CuF₄ (space group Cmce)
functional: DFT-r2SCAN
density: 4.00 g/cm³
energy relative to competing phases: 163 meV per atom
cohesive energy per atom: 2.66 eV atom⁻¹
N(E_F): 0.28 per eV per atom

Ra₂FeTiO₆ (space group R-3m)
functional: DFT-r2SCAN
density: 7.75 g/cm³
energy relative to competing phases: -21 meV per atom
cohesive energy per atom: 5.69 eV atom⁻¹

LaPdAuSn₂ (space group P4/nmm)
functional: DFT-r2SCAN
ΔE_f: -0.79 eV atom⁻¹

BaPa2O6 (space group P63/mmc)
functional: DFT-HSE06
calculated E_g: 4.97 eV